Calculated properties

r2SCAN+rVV10 run on tetragonal KGaSe₂ (I4̄m2), (112) facet finished: surface energy γ = 0.49 J/m^2
r2SCAN+rVV10 run on ScTiSbO6 (Pna21) finished: formation energy from the elements = -2.87 eV/atom
r2SCAN+rVV10 run on monoclinic BiCuVO₄(O₂) (P2₁/c) (remark: the magnetic order is undecided) finished: largest atomic magnetic moment = 0.61 μ_B, μ_0M_s = 0.10 T, energy of the lowest non-ferromagnetic order relative to the ferromagnetic state = 0.0 meV per magnetic atom
r²SCAN run on triclinic ZnSiO₂ (P1) finished: volume per atom = 14.2 A^3/atom
r²SCAN run on orthorhombic TiFeAl (Imma) finished: volume per atom = 14.4 A^3/atom
r2SCAN+rVV10 run on NbWS5 (Pm) finished: formation energy from the elements = -0.91 eV/atom
r²SCAN run on monoclinic BaCu₂NbN₃ (Cm), spin polarization neglected finished: calculated density = 6.41 g/cm3, E_coh = 4.95 eV/atom, DOS at the Fermi level = 0.115 per eV per atom
r²SCAN run on Ca6La4Y2O15 (C2/m) finished: formation energy from the elements = -3.45 eV/atom
r2SCAN+rVV10 run on trigonal W₃SiN₅ (P3̄) finished: formation energy from the elements = -0.81 eV/atom
r2SCAN+rVV10 run on tetragonal RuIr₂O₇ (P4₂/mnm) finished: calculated band gap = 0.00 eV
r²SCAN run on monoclinic ScHf₂N (P2/m) finished: formation energy from the elements = -1.09 eV/atom
r2SCAN+rVV10 run on orthorhombic BaNb₂Co₂As₄ (Imma) finished: formation energy from the elements = -0.62 eV/atom
r2SCAN+rVV10 run on tetragonal Ag₂ZnIn (P4/mmm) finished: volume per atom = 17.5 A^3/atom
r²SCAN run on Ti2NbCr3Ge3 (Amm2) finished: calculated band gap = 0.00 eV
PBEsol+DMFT at 300 K with a fixed double counting run on monoclinic TcOsSb₄ (P2/m), double counting: fixed, kelvin: 300 finished: minimum of the magnetic-ion character at the VBM and at the CBM (DMFT, 0 if gapless or if the gap is set by a wide band) = 0.00 %
r²SCAN run on orthorhombic CuFeO(AsO₄) (Pnma) finished: elastic shear modulus = 47 GPa, Young's modulus = 125 GPa